Crystal  System  Functional  Remark  Result
gaseous YO(OH)  name: hydroxooxoyttrium  binary-encounter-Bethe (BEB) theory on G0W0 levels//ωB97X-D3(BJ)  not checked against measurements  peak electron-impact TICS 9.97 Å²; electron ionization (EI) cross-section peak energy 78 eV
gaseous GaCl(OH2)  name: aquachlorogallium  binary-encounter-Bethe (BEB) theory on Hartree-Fock orbitals with an ωB97M-V threshold  this method missed its lab check  peak electron-impact TICS 8.77 Å²
gaseous Mo(CO)(PH3)  name: carbonyl(phosphine)molybdenum  binary-encounter-Bethe (BEB) theory on G0W0 levels//ωB97X-D3(BJ)  not checked against measurements; a ground state's spin is unsure  peak electron-impact TICS 17.2 Å²; electron ionization (EI) cross-section peak energy 64 eV
gaseous ZnCpCl  name: chloro(cyclopentadienyl)zinc  binary-encounter-Bethe (BEB) theory on Hartree-Fock orbitals with an ωB97M-V threshold  this method missed its lab check  peak electron-impact TICS 15.8 Å²
gaseous Ti(tBu)Cl3  name: (tert-butyl)trichlorotitanium  binary-encounter-Bethe (BEB) theory on G0W0 levels//ωB97X-D3(BJ)  not checked against measurements  peak electron-impact TICS 25.3 Å²; electron ionization (EI) cross-section peak energy 72 eV
gaseous PH2(SiMe3)  name: (trimethylsilyl)phosphine  binary-encounter-Bethe (BEB) theory on Hartree-Fock orbitals with an ωB97M-V threshold  this method missed its lab check  peak electron-impact TICS 16.3 Å²
gaseous SbOF  name: fluorooxoantimony  binary-encounter-Bethe (BEB) theory on G0W0 levels//ωB97X-D3(BJ)  this method missed its lab check  peak electron-impact TICS 6.82 Å²
gaseous AlHBr2  name: dibromohydridoaluminium  binary-encounter-Bethe (BEB) theory on G0W0 levels//ωB97X-D3(BJ)  this method missed its lab check  peak electron-impact TICS 11.7 Å²
gaseous SiI4  name: silicon tetraiodide  binary-encounter-Bethe (BEB) theory on G0W0 levels//ωB97X-D3(BJ)  this method missed its lab check  peak electron-impact TICS 25.2 Å²
gaseous SnMe2Cl2  name: dichlorodimethyltin  binary-encounter-Bethe (BEB) theory on Hartree-Fock orbitals with an ωB97M-V threshold  this method missed its lab check  peak electron-impact TICS 15.4 Å²
gaseous [LiCl]2  name: lithium chloride dimer  binary-encounter-Bethe (BEB) theory on Hartree-Fock orbitals with an ωB97M-V threshold  this method missed its lab check  peak electron-impact TICS 9.94 Å²
gaseous Zr(MeCp)2Me(OMe)  name: methoxo(methyl)bis(methylcyclopentadienyl)zirconium  binary-encounter-Bethe (BEB) theory on G0W0 levels//ωB97X-D3(BJ)  not checked against measurements  peak electron-impact TICS 44.2 Å²; electron ionization (EI) cross-section peak energy 72 eV
gaseous Sn(iPr)  name: isopropyltin  binary-encounter-Bethe (BEB) theory on Hartree-Fock orbitals with an ωB97M-V threshold  this method missed its lab check  peak electron-impact TICS 13.2 Å²
gaseous Sb(OMe)2  name: dimethoxoantimony  binary-encounter-Bethe (BEB) theory on G0W0 levels//ωB97X-D3(BJ)  this method missed its lab check  peak electron-impact TICS 14.2 Å²
gaseous FeMe  name: methyliron  binary-encounter-Bethe (BEB) theory on G0W0 levels//ωB97X-D3(BJ)  not checked against measurements  peak electron-impact TICS 8.18 Å²; electron ionization (EI) cross-section peak energy 80 eV
gaseous GeHI2  name: diiodogermyl radical  binary-encounter-Bethe (BEB) theory on Hartree-Fock orbitals with an ωB97M-V threshold  this method missed its lab check  peak electron-impact TICS 14.3 Å²
gaseous CrO2Et2  name: diethyldioxochromium  binary-encounter-Bethe (BEB) theory on G0W0 levels//ωB97X-D3(BJ)  not checked against measurements  peak electron-impact TICS 18.6 Å²; electron ionization (EI) cross-section peak energy 82 eV
gaseous CH2=CMeCOOMe  name: methyl methacrylate  binary-encounter-Bethe (BEB) theory on G0W0 levels//ωB97X-D3(BJ)  this method missed its lab check  peak electron-impact TICS 15.6 Å²
gaseous InCl2(PH3)  name: dichloro(phosphine)indium  binary-encounter-Bethe (BEB) theory on G0W0 levels//ωB97X-D3(BJ)  this method missed its lab check  peak electron-impact TICS 16.6 Å²
gaseous TaF4(NHtBu)  name: (tert-butylamido)tetrafluorotantalum  binary-encounter-Bethe (BEB) theory on G0W0 levels//ωB97X-D3(BJ)  not checked against measurements  peak electron-impact TICS 21.5 Å²; electron ionization (EI) cross-section peak energy 91 eV
gaseous Sn(O2CH)2  name: bis(formato)tin  binary-encounter-Bethe (BEB) theory on Hartree-Fock orbitals with an ωB97M-V threshold  this method missed its lab check  peak electron-impact TICS 11.8 Å²
gaseous In(NCO)  name: (isocyanato)indium  binary-encounter-Bethe (BEB) theory on G0W0 levels//ωB97X-D3(BJ)  this method missed its lab check  peak electron-impact TICS 9.26 Å²
gaseous Al(C5Me5)Me2  name: dimethyl(pentamethylcyclopentadienyl)aluminium  binary-encounter-Bethe (BEB) theory on Hartree-Fock orbitals with an ωB97M-V threshold  this method missed its lab check  peak electron-impact TICS 32.6 Å²
gaseous BH(NH3)  name: amminehydridoboron  binary-encounter-Bethe (BEB) theory on Hartree-Fock orbitals with an ωB97M-V threshold  this method missed its lab check; a ground state's spin is unsure  peak electron-impact TICS 6.77 Å²
gaseous BCl2(SMe)  name: dichloro(methanethiolato)borane  binary-encounter-Bethe (BEB) theory on Hartree-Fock orbitals with an ωB97M-V threshold  this method missed its lab check  peak electron-impact TICS 13.8 Å²
gaseous MoCp(NH2)  name: amido(cyclopentadienyl)molybdenum  binary-encounter-Bethe (BEB) theory on G0W0 levels//ωB97X-D3(BJ)  not checked against measurements  peak electron-impact TICS 22.9 Å²; electron ionization (EI) cross-section peak energy 68 eV
gaseous SiBr2I2  name: dibromodiiodosilane  binary-encounter-Bethe (BEB) theory on Hartree-Fock orbitals with an ωB97M-V threshold  this method missed its lab check  peak electron-impact TICS 20.1 Å²
gaseous BBr3(py)  name: tribromo(pyridine)boron  binary-encounter-Bethe (BEB) theory on Hartree-Fock orbitals with an ωB97M-V threshold  this method missed its lab check  peak electron-impact TICS 25.1 Å²
gaseous SiH(OMe)  name: hydrido(methoxo)silicon  binary-encounter-Bethe (BEB) theory on Hartree-Fock orbitals with an ωB97M-V threshold  this method missed its lab check  peak electron-impact TICS 7.98 Å²
gaseous SiH2Me  name: dihydrido(methyl)silicon  binary-encounter-Bethe (BEB) theory on Hartree-Fock orbitals with an ωB97M-V threshold  this method missed its lab check  peak electron-impact TICS 7.33 Å²
gaseous SiH2(OMe)2  name: dimethoxysilane  binary-encounter-Bethe (BEB) theory on G0W0 levels//ωB97X-D3(BJ)  this method missed its lab check  peak electron-impact TICS 12.9 Å²
gaseous Mo(acac)3  name: tris(acetylacetonato)molybdenum  binary-encounter-Bethe (BEB) theory on G0W0 levels//ωB97X-D3(BJ)  not checked against measurements  peak electron-impact TICS 55.8 Å²; electron ionization (EI) cross-section peak energy 77 eV